HSE06 ΔSCF on r2SCAN+rVV10 geometries run on amorphous HfO₂ with 6.7 OH groups/nm², C atom (bonded to 3 H and C; one of 2 alike) of intact adsorbed acetone, adsorbate coverage of 0.84 per nm² (remark: not checked against measurements; one small patch, and a learned potential made the glass; a bond of the surface opens) finished: core-level C 1s binding-energy shift (relative to C bonded to 3 H and C in gaseous acetone) = -1.89 eV
RPBE ΔSCF on r2SCAN+rVV10 geometries run on (2×2)-O/Ru(0001) (0.25 ML, hcp hollow), C atom (in C8H13Pt; bonded to 3 H and C) of the adsorbed product of the step Pt(MeCp)Me3 → Pt(MeCp)Me2* + Me*, adsorbate coverage of 0.99 per nm² (remark: not checked against measurements; the product may have lower forms; the hole is probably overscreened in this small cell; a charge-transfer final state, so the main line may lie higher) finished: core-level C 1s binding-energy shift (relative to C bonded to 3 H and C in gaseous Pt(MeCp)Me3, after adding the adsorbate-free surface's work function) = 0.09 eV
PBEsol ΔSCF on r2SCAN+rVV10 geometries run on α-cristobalite SiO₂ (101) with silanol number α_OH = 4.9 nm⁻² (single silanols), C atom (in C16H41N4Nb; bonded to 3 H and C; one of 9 alike) of reacted Nb(NtBu)(NEt2)3 (turned into C16H41N4Nb (with H2 from the slab, on O)), adsorbate coverage of 0.61 per nm² (remark: not checked against measurements; other products may be lower) finished: core-level C 1s binding-energy shift (relative to C bonded to 3 H and C in gaseous Nb(NtBu)(NEt2)3, 1.53 Å from its heavy neighbour) = 0.46 eV
PBEsol ΔSCF on r2SCAN+rVV10 geometries run on adsorbate-free Mo(110), C atom (bonded to 2 H, C and S) of intact adsorbed BuSH, adsorbate coverage of 0.89 per nm² (remark: not checked against measurements; at best metastable, as a reacted form is lower) finished: core-level C 1s binding-energy shift (relative to C bonded to 2 H, C and S in gaseous BuSH, after adding the adsorbate-free surface's work function) = -1.50 eV
PBEsol ΔSCF on r2SCAN+rVV10 geometries run on bare (110) face of RuAl, C atom (bonded to 3 H and O; C-O 1.42 Å; one of 3 alike) of intact adsorbed Ti(OMe)4, adsorbate coverage of 1.00 per nm² (remark: not checked against measurements) finished: core-level C 1s binding-energy shift (relative to C bonded to 3 H and O in gaseous Ti(OMe)4, after adding the adsorbate-free surface's work function) = -1.30 eV
HSE06 ΔSCF on r2SCAN+rVV10 geometries run on hydroxylated α-Al2O3(0001), with 15.3 bridging OH per nm², C atom (in C5H5Mg; bonded to H, 2 C and Mg; one of 5 alike) of the adsorbed product of the step O-H* + MgCp2 → O-Mg(C5H5)* + CpH, coverage 0.73 per nm² (remark: not checked against measurements; the product may have lower forms) finished: C 1s core-level shift with respect to C bound to H, 2 C and Mg in gas-phase magnesocene = -1.82 eV
PBEsol ΔSCF on r2SCAN+rVV10 geometries run on (2×2)-O_fcc/Ir(111) at θ_O = 0.25, C atom (in C10H10Co2O4; bonded to O and 2 Co, and to Ir of the surface) of reacted dicobalt hexacarbonyl tert-butylacetylene (split into C10H10Co2O4 (on Ir), CO (on Ir and O) and CO2 (with O from the slab, with no bond to the surface)), adsorbate coverage of 0.98 per nm² (remark: not checked against measurements; other products may be lower) finished: core-level C 1s binding-energy shift (relative to C bonded to O and Co in gaseous CCTBA, after adding the adsorbate-free surface's work function) = -1.87 eV
PBEsol ΔSCF on r2SCAN+rVV10 geometries run on clean wurtzite ZnO(101̄0), C atom (in C3H9Si; bonded to 3 H and Si; one of 3 alike) of the adsorbed product of the step SiMe3(NMe2) → SiMe3* + NMe2*, adsorbate coverage of 0.75 per nm² (remark: not checked against measurements; the product may have lower forms) finished: C 1s CLS (reference: C bonded to 3 H and 1 Si in gaseous TMSDMA) = -0.34 eV